First-principles data

## HgZn₅S₆ (space group P3m1, #156)
PET-MAD-S 1.6+D3(BJ) (machine-learned potential) results
Voigt–Reuss–Hill shear modulus: 28.30 GPa
isotropic Young's modulus in the Voigt–Reuss–Hill (VRH) scheme: 75.27 GPa
c11: 110.8 GPa
c12: 56.66 GPa
c13: 47.22 GPa
c33: 140.9 GPa

## FrRbNa₂OBr₂ (space group I4mm, #107)
LDA results
Voigt–Reuss–Hill shear modulus: 5.90 GPa
isotropic Young's modulus in the Voigt–Reuss–Hill (VRH) scheme: 15.99 GPa
c11: 41.83 GPa
c12: 25.77 GPa
c13: 7.43 GPa
c33: 20.97 GPa